Simulation summary

| Compound | Space group | Case | Functional | Remark | E_f [eV] |
|---|---|---|---|---|---|
| InAl₂N₃ | R3, rhombohedral | neutral aluminum-on-indium antisite (site 2 of 2), 24-atom cell, from the pure elements | HSE06 hybrid DFT | doubtful: it includes the strain energy of another functional's geometry | -3.45 |
| Cd₂Zn₂SeTe₃ | Pm, monoclinic | neutral oxygen interstitial defect, 32-atom cell, from the pure elements | SevenNet-0 (machine-learned potential) | - | -0.33 |
| LaRu₂GeN | Cmcm, orthorhombic | neutral germanium vacancy defect, 30-atom cell, from the pure elements | r2SCAN meta-GGA | - | 3.74 |
| Sr₂LaCu₉ | C2/m, monoclinic | neutral lanthanum-on-strontium antisite, 36-atom cell, from the pure elements | r2SCAN meta-GGA | - | -0.43 |
| Mg2Ga5 | I4/mmm | neutral Mg vacancy, 28-atom cell, Mg-rich | SevenNet-0 (machine-learned potential) | - | 0.59 |
| CaLaPt₂Ni₆B₂ | P6/mmm, hexagonal | neutral boron vacancy defect, 36-atom cell, from the pure elements | DFT (PBEsol) | - | 2.21 |
| Sc4InBiO | P21/m | neutral O vacancy, 28-atom cell, from the pure elements | DFT (PBEsol) | doubtful: it relaxed to a cell whose proportions differ from the given one's by over 8% | 6.15 |
| Mn₃WO₆ | R3, rhombohedral | neutral oxygen vacancy defect (site 2 of 2), 40-atom cell, from the pure elements | r2SCAN meta-GGA | - | 5.22 |
| TiSnS₃Se | - | neutral selenium vacancy defect (next to 2 Sn and 1 Ti) in a sheet, 36-atom cell, from the pure elements | PET-OMat-S (machine-learned potential) | - | 0.86 |
| TiMnGaC | P6̄m2, hexagonal | neutral titanium vacancy defect, 32-atom cell, from the pure elements | r2SCAN+rVV10 | doubtful: it includes the strain energy of another functional's geometry | 3.76 |
| CdSn₃Se₄ | R3̄m, rhombohedral | neutral cadmium-on-tin antisite (site 2 of 2), 32-atom cell, from the pure elements | DFT-LDA | doubtful: it includes the strain energy of another functional's geometry | 0.26 |
| TiRhCu₂ | P4/mmm, tetragonal | neutral copper vacancy defect, 32-atom cell, from the pure elements | WC | doubtful: it includes the strain energy of another functional's geometry | 1.30 |
| Hf₃Ge | P1, triclinic | neutral hafnium vacancy defect (next to 4 Ge), 32-atom cell, Hf-rich | DFT (PBEsol) | - | 3.08 |
| SrCaSi | P31m, trigonal | neutral strontium-on-calcium antisite, 27-atom cell, from the pure elements | PET-OMat-S (machine-learned potential) | - | 0.32 |
| La₂Ir₄CuSi₃ | P4̄m2, tetragonal | neutral iridium vacancy defect (site 2 of 3), 30-atom cell, from the pure elements | r2SCAN+SOC | doubtful: it includes the strain energy of another functional's geometry | 2.57 |
| Al4AsSb3 | I-42m | neutral Sb vacancy (site 2 of 3), 32-atom cell, from the pure elements | DFT (PBEsol) | - | 3.27 |
| Mg₅Sc₆Al | Cmmm, orthorhombic | neutral scandium vacancy defect (next to 2 Al, 6 Mg and 6 Sc), 36-atom cell, from the pure elements | PET-OMat-S (machine-learned potential) | - | 1.48 |
| magnesium orthosilicate | I4̄2d, tetragonal | neutral silicon interstitial, 56-atom cell, from the pure elements | PBEsol+D3(BJ) | doubtful: it includes the strain energy of another functional's geometry | 5.02 |
| C3N | Cmmm | neutral N vacancy, 32-atom cell, C-rich | HSE06+D3(BJ) | doubtful: it includes the strain energy of another functional's geometry | 4.84 |
| YScInAl | P4mm | neutral Sc-on-Y antisite, 32-atom cell, from the pure elements | DFT (PBEsol) | - | 0.17 |
| Cd₆HgTe₇ | P1, triclinic | neutral cadmium vacancy defect (site 4 of 6), 28-atom cell, from the pure elements | TM | doubtful: it includes the strain energy of another functional's geometry | 2.42 |
| pyrite-type PdN2 | Pa-3 | neutral H interstitial, 48-atom cell, Pd-rich | r2SCAN meta-GGA | - | 1.03 |
| NaAgIn₂Te₄ | I4̄, tetragonal | neutral sodium-on-silver antisite, 32-atom cell, from the pure elements | SevenNet-l3i5 (machine-learned potential) | - | -1.20 |
| PtSeTe | P3̄m1, trigonal | neutral platinum vacancy defect (next to 6 Te), 36-atom cell, from the pure elements | MACE-MPA-0 (machine-learned potential) | doubtful: it includes the strain energy of another functional's geometry | 1.48 |
| TaVMn₂Ir₂Al₂ | P4̄m2, tetragonal | neutral iridium-on-vanadium antisite, 32-atom cell, from the pure elements | HSE06 hybrid DFT | doubtful: it includes the strain energy of another functional's geometry | 2.29 |
| Y₈InSn₅ | I4̄, tetragonal | neutral yttrium interstitial, 28-atom cell, from the pure elements | r2SCAN meta-GGA | - | 2.61 |
| MgPb₇Se₈ | P1̄, triclinic | neutral copper interstitial defect, 32-atom cell, from the pure elements | DFT (PBEsol) | - | 1.23 |
| Zr₃Nb₄N₇ | Cm, monoclinic | neutral zirconium vacancy defect (site 2 of 3), 42-atom cell, from the pure elements | DFT (PBEsol) | - | 2.87 |
| TiNi₄Au | F4̄3m, cubic | neutral nickel vacancy defect, 24-atom cell, from the pure elements | DFT (PBEsol) | - | 1.47 |
| Sr₂IrPt₃Ga₄ | P4̄m2, tetragonal | neutral gallium vacancy defect (site 3 of 3), 30-atom cell, from the pure elements | r2SCAN meta-GGA | - | 2.37 |
| HgZnSe₂ | Pmn2₁, orthorhombic | neutral selenium vacancy defect (next to 1 Hg and 3 Zn), 32-atom cell, from the pure elements | r2SCAN+rVV10+SOC | doubtful: it includes the strain energy of another functional's geometry | 2.39 |
| Zr₄C₂SbAs | P6̄m2, hexagonal | neutral oxygen interstitial defect, 32-atom cell, from the pure elements | SevenNet-0 (machine-learned potential) | - | -1.78 |